Simulation summary

compound & symmetry & case & theory & result \\
\hline
LiYSSe & R3m & - & MACE-MPA-0 (machine-learned potential) & elastic constant C44 13.68 GPa; Poisson's ratio (Hill average) 0.279; longitudinal speed of sound in a polycrystal 4.255 km/s; transverse speed of sound in a polycrystal 2.354 km/s; elastic Debye temperature 279.1 K \\
Pd$_5$Al & C2/m & using the Pd$_5$Sn cell parameters & LAK & density of states within about 0.2 eV of the Fermi level 0.738 states/eV per atom \\
Ag$_3$Te$_2$ & P4mm & - & optB88-vdW & volume 26.0 Å³/atom \\
Zn$_4$S$_2$SeTe & I$\bar{4}$2m & - & r²SCAN+rVV10 & hole mass (harmonic mean over directions) 0.317 m_e \\
CsKHgTe & F$\bar{4}$3m & - & PBEsol & calculated smallest direct gap 2.057 eV \\
CuHg$_2$InTeS$_3$ & P1 & - & PBEsol & lowest optical phonon at the zone centre (negative if imaginary) 31.07 cm⁻¹ \\
WVC2 & P31m & on the lattice of WTiC2 & r2SCAN & phonon-limited resistivity at 300 K 66.4 μΩ cm \\
rhombohedral graphite (C) & R-3m & -3.6% biaxial strain in the (0001) plane & r²SCAN+rVV10 & energy relative to the unstrained cell 100.5 meV/atom; mean in-plane stress, positive in tension -55.85 GPa \\
Cs2InP & Amm2 & - & SCAN+rVV10 & formation energy -0.40 eV/atom \\
YPdGe$_2$ & R$\bar{3}$m & - & PBEsol & lowest optical phonon at the zone centre (negative if imaginary) 120.1 cm⁻¹; resistivity from phonons at 300 K (in the basal plane) 25.87 μΩ cm; resistivity from phonons at 300 K (along c) 24.13 μΩ cm; electron-phonon coupling constant λ 0.464; electrons' mean free path at 300 K 7.418 nm \\
delafossite CuAlO$_2$ & R$\bar{3}$m & +1.5% biaxial strain parallel to (10$\bar{1}$0), zero out-of-plane strain & PBEsol & energy relative to the unstrained cell 6.327 meV/atom; mean in-plane stress, positive in tension 7.436 GPa \\
Ti$_3$Mo$_5$ & P$\bar{4}$m2 & - & PET-OMAD-S (machine-learned potential) & formation energy -0.13 eV/atom \\